First-principles data

## one Ta atom on suspended single-layer 1H-MoS₂ with a pair of neighbouring V_S in the upper face
RPBE on r2SCAN+rVV10 geometries results
remark: not checked against measurements; from below, a trap on the path costs more to leave; leaving the opening costs more
barrier to pass through the sheet from where it lands (from above): 3.26 eV
barrier to pass through the sheet from where it lands (from below): 0.44 eV

## one Cr atom on free-standing intact monolayer h-BN under 4% biaxial tension
HSE06+rVV10 on r2SCAN+rVV10 geometries results
remark: not checked against measurements; assumes that the spin changes freely
barrier to pass through the sheet from where it lands: 4.93 eV

## single Pd atom on freestanding monolayer 1H-MoSe₂ with an O_Se substitutional defect in the upper face
RPBE on r2SCAN+rVV10 geometries results
remark: not checked against measurements
barrier to pass through the sheet from where it lands (from above): 3.17 eV
barrier to pass through the sheet from where it lands (from below): 3.43 eV

## one Pb atom on free-standing monolayer 1H-MoS2 with a vacancy of one Mo and three of its S neighbours (cut from the upper face)
r2SCAN+rVV10 results
remark: not checked against measurements; leaving the opening costs more
barrier to pass through the sheet from where it lands (from above): 1.61 eV
barrier to pass through the sheet from where it lands (from below): 1.77 eV

## one Rh atom on ideal, vacancy-free freestanding monolayer graphene
RPBE on r2SCAN+rVV10 geometries results
remark: not checked against measurements; assumes that the spin changes freely
barrier to pass through the sheet from where it lands: 7.94 eV

## Bi adatom on a free-standing 1T-HfSe₂ monolayer with a nearest-neighbour Se divacancy across the layer, one vacancy in the top and one in the bottom face
RPBE on r2SCAN+rVV10 geometries results
remark: not checked against measurements; may not be converged; the empty opening is metastable; leaving the opening costs more
barrier to pass through the sheet from where it lands: 1.55 eV

## lone zinc adatom on suspended monolayer 1H-MoSe₂ with a molybdenum monovacancy
HSE06+rVV10 on r2SCAN+rVV10 geometries results
remark: not checked against measurements; leaving the opening costs more
barrier to pass through the sheet from where it lands: 0.00 eV

## single Pd atom on freestanding 1H-phase WSe₂ monolayer with two Se vacancies on opposite faces at nearest sites
r2SCAN+rVV10 results
remark: not checked against measurements
barrier to pass through the sheet from where it lands: 2.96 eV

## one Ni atom on defective free-standing monolayer 1H-MoS₂ (a single V_S in the upper face) under 6% biaxial tension
RPBE on r2SCAN+rVV10 geometries results
remark: not checked against measurements; assumes that the spin changes freely
barrier to pass through the sheet from where it lands (from above): 1.50 eV
barrier to pass through the sheet from where it lands (from below): 0.60 eV

## single Fe atom on freestanding GaS monolayer with one S vacancy in the top S layer
r2SCAN+rVV10 results
remark: not checked against measurements; a trap on the path costs more to leave; from below, a trap on the path costs more to leave; leaving the opening costs more
barrier to pass through the sheet from where it lands (from above): 1.65 eV
barrier to pass through the sheet from where it lands (from below): 0.54 eV

## lone silver adatom on suspended monolayer 1H-TaS₂ with a tantalum monovacancy
r2SCAN+rVV10 on rev-vdW-DF2 geometries results
remark: not checked against measurements; a trap on the path costs more to leave; leaving the opening costs more; noisy, as this method makes the sheet falsely magnetic
barrier to pass through the sheet from where it lands: 0.06 eV

## one Pb adatom on free-standing graphene with a H-saturated four-atom hole (one C and its three neighbours removed), one H per each of 6 edge atoms
RPBE on r2SCAN+rVV10 geometries results
remark: not checked against measurements
barrier to pass through the sheet from where it lands: 1.52 eV

## one Y atom on free-standing monolayer 1H-WS2 with a vacancy of one W and all its six S neighbours
r2SCAN+rVV10 results
remark: not checked against measurements; the empty opening is metastable; leaving the opening costs more
barrier to pass through the sheet from where it lands: 0.64 eV

## single Sn atom on freestanding monolayer 1H-MoTe₂ with an O_Te substitutional defect in the upper face
r2SCAN+rVV10 results
remark: not checked against measurements; from below, a trap on the path costs more to leave; assumes that the spin changes freely
barrier to pass through the sheet from where it lands (from above): 2.45 eV
barrier to pass through the sheet from where it lands (from below): 2.01 eV

## one Pt atom on free-standing graphene with a Stone-Wales defect
HSE06+rVV10 on r2SCAN+rVV10 geometries results
remark: not checked against measurements; assumes that the spin changes freely
barrier to pass through the sheet from where it lands: 4.70 eV

## single Fe atom on freestanding InSe monolayer with one Se vacancy in the top Se layer
HSE06+rVV10 on r2SCAN+rVV10 geometries results
remark: not checked against measurements; leaving the opening costs more
barrier to pass through the sheet from where it lands (from above): 0.85 eV
barrier to pass through the sheet from where it lands (from below): 0.59 eV
barrier to pass through the sheet from its deepest site: 1.70 eV

## one Au atom on free-standing monolayer 1H-MoSe2 with one Mo vacancy
rev-vdW-DF2 on r2SCAN+rVV10 geometries results
remark: not checked against measurements; leaving the opening costs more
barrier to pass through the sheet from where it lands: 0.01 eV

## isolated Sr atom on suspended graphene with a 555-777 reconstructed double vacancy
r2SCAN+rVV10 results
remark: not checked against measurements
barrier to pass through the sheet from where it lands: 9.84 eV

## one Ir atom on free-standing monolayer h-BN with a four-atom hole (one B and its three neighbours)
HSE06+rVV10 on r2SCAN+rVV10 geometries results
remark: not checked against measurements; leaving the opening costs more; this method shows no barrier at that structure
barrier to pass through the sheet from where it lands: -0.01 eV

## one V atom on suspended single-layer 1H-MoS₂ with one O substituting for S on the upper side
rev-vdW-DF2 on r2SCAN+rVV10 geometries results
remark: not checked against measurements; assumes that the spin changes freely
barrier to pass through the sheet from where it lands (from above): 2.17 eV
barrier to pass through the sheet from where it lands (from below): 1.91 eV

## W adatom on a free-standing 1T-TiS₂ monolayer with a nearest-neighbour S divacancy across the layer, one vacancy in the top and one in the bottom face
RPBE on r2SCAN+rVV10 geometries results
remark: not checked against measurements; the empty opening is metastable; a trap on the path costs more to leave; assumes that the spin changes freely
barrier to pass through the sheet from where it lands: 1.24 eV

## one Ga atom on free-standing pristine monolayer 1T-HfS2
rev-vdW-DF2 on r2SCAN+rVV10 geometries results
remark: not checked against measurements; may not be converged
barrier to pass through the sheet from where it lands: 4.18 eV

## one Li atom on free-standing monolayer 1H-MoS2 with three empty S columns about one ring
HSE06+rVV10 on r2SCAN+rVV10 geometries results
remark: not checked against measurements
barrier to pass through the sheet from where it lands: 2.49 eV

## one Co atom on ideal, vacancy-free freestanding monolayer graphene
HSE06+rVV10 on r2SCAN+rVV10 geometries results
remark: not checked against measurements; assumes that the spin changes freely
barrier to pass through the sheet from where it lands: 8.92 eV

## one K atom on free-standing pristine monolayer 1H-MoTe2
r2SCAN+rVV10 results
remark: not checked against measurements
barrier to pass through the sheet from where it lands: 5.50 eV

## single Sc adatom on suspended graphene with a six-atom vacancy formed by removing one hexagonal ring
r2SCAN+rVV10 results
remark: not checked against measurements; the atom falls into the opening, which then holds it; leaving the opening costs more
barrier to pass through the sheet from where it lands: 0.00 eV

## one Ir atom on free-standing graphene with a divacancy whose 4 rim atoms are replaced by O
rev-vdW-DF2 on r2SCAN+rVV10 geometries results
remark: not checked against measurements; a trap on the path costs more to leave
barrier to pass through the sheet from where it lands: 0.85 eV

## one Cu atom on free-standing monolayer 1H-WS2 with two S vacancies, one in each face and as close as they can be
RPBE on r2SCAN+rVV10 geometries results
remark: not checked against measurements
barrier to pass through the sheet from where it lands: 3.93 eV

## one B atom on free-standing monolayer h-BN with a divacancy
HSE06-D3(BJ) on r2SCAN+rVV10 geometries results
remark: r2SCAN+rVV10 missed the one such barrier measured; only between two bound sites, not for getting free; leaving the opening costs more; changing places with one of the sheet's atoms may be far easier; partly strain, at r2SCAN+rVV10's lattice constant
barrier to pass through the sheet from where it lands: 0.01 eV

## single Ga atom on a pristine 2D InSe sheet, one monolayer thick and freestanding
RPBE on r2SCAN+rVV10 geometries results
remark: not checked against measurements; may not be converged
barrier to pass through the sheet from where it lands: 1.48 eV

## single In atom on freestanding 1H-phase MoTe₂ monolayer with two Te vacancies on opposite faces at nearest sites
HSE06+rVV10 on r2SCAN+rVV10 geometries results
remark: not checked against measurements; the top is a crossing of two electronic states; assumes that the spin changes freely; leaving the opening costs more
barrier to pass through the sheet from where it lands: 0.47 eV
barrier to pass through the sheet from its deepest site: 1.25 eV

## one Al atom on free-standing monolayer 1T-HfSe2 with two Se vacancies, one in each face and as close as they can be
rev-vdW-DF2 on r2SCAN+rVV10 geometries results
remark: not checked against measurements; the empty opening is metastable
barrier to pass through the sheet from where it lands: 0.52 eV